{"formula": "fluorine-containing Σ = 13 (510)[001] symmetrical tilt boundary in body-centred cubic Mo", "case": "interstitial solute, N/A = 1.32 nm⁻²", "xc": "PBEsol + Landauer transport", "remark": "the same calculation in r2SCAN missed its lab check on pure metals' clean boundaries; may not be converged", "specific resistance added to the clean boundary's [fΩ m²]": 0.23, "specific resistance [fΩ m²]": 0.790, "mean electron reflection probability [%]": 50.1, "Landauer conductance per area [×10¹⁵ S/m²]": 0.6344}
{"formula": "second intermediate in Si–O bond cleavage of Si(OH)3-OSiH3 (SiO2 cluster model) by HF in water", "case": "3 further explicit waters, etchant at 1 mol/L, associative path; at this point: adduct", "xc": "ωB97M-V/SMD//B3LYP-D4", "Si-O Wiberg bond order (bond to the leaving group)": 0.38, "intrinsic atomic orbital charge on the central Si [e]": 1.93, "intrinsic atomic orbital charge on the leaving O [e]": -0.85, "Si-F Wiberg bond order (new bond)": 0.52}
{"formula": "amorphous Ga2O3", "case": "Ga atom (bonded to 4 O; 3.37 Å from the defect) at interstitial H (charge -1; as H on metal; nearest metals Ga at 1.5 Å, Ga at 2.9 Å, Ga at 2.9 Å, Ga at 3.0 Å and Ga at 3.0 Å)", "xc": "r2SCAN", "remark": "such values missed their lab check; a learned potential made the glass; usually not the lowest form at this charge; includes a lasting rearrangement of the glass", "quadrupole coupling C_Q of ⁷¹Ga [MHz]": -21.6, "field-gradient asymmetry η": 0.21}
{"formula": "wurtzite AlN with Be on 16.7% of the cation sites and Si on 16.7% of the cation sites", "case": "stress-free, one quasi-random Al32Be8Si8N48 cell", "xc": "r2SCAN", "longitudinal sound speed along c at open circuit [km/s]": 11.17}